Simulation summary

rock-salt PbSe (Fm-3m, No. 225), Na_{i} defect; r2SCAN+rVV10; Bader charge of the Na atom (defect charge +1): 0.81 e